DFT results

Task: estimate the DFT (r2SCAN) result for the (311) surface of InTaO3 in Fd-3m.
Answer: surface energy 0.95 J/m²

Task: estimate the r2SCAN+rVV10 result for KPb<sub>14</sub>RuO<sub>16</sub>(103) surface in P4mm.
Answer: surface energy 0.39 J/m²